Computed values

## Y3Au4Ga2 [C2/m], (110) surface, 8.2 Å film
GGA-PBEsol results
DOS within ~0.2 eV of EF: 0.656 states/eV per atom